Simulation summary

Task: estimate the DFT-r2SCAN result for Ti2AlN (space group P63/mmc, hexagonal) (MAX-phase structure, in tension along [10-10], other stresses relaxed).
Answer: min. Ti-N distance at max. stress (neighbors defined at zero strain) 2.02 angstrom, maximum Ti–N bond length at peak stress (bonds as defined in the unstrained crystal) 2.49 angstrom, d_min(Al–Al) at peak stress (neighbor pairs of the unstrained lattice) 2.91 angstrom, d_max(Al–Al) at peak stress over the neighbour pairs of the undeformed lattice 3.48 angstrom, min. Ti-Al distance at max. stress (neighbors defined at zero strain) 2.87 angstrom and maximum Ti–Al bond length at peak stress (bonds as defined in the unstrained crystal) 2.88 angstrom